First-principles data

With DFT-r2SCAN, we obtain for hcp Pd [P63/mmc] a density ρ of 11.73 g/cm^3, a mean nearest-neighbour distance of 2.742 Å, a lattice constant a of 2.742 Å, a lattice parameter c of 4.624 Å and a Pd-site bond length averaged over the 12 nearest neighbours of 2.772 Å. Experimentally, Pd (Fm-3m) has a density of 12.02 g/cm³ (wrought metal).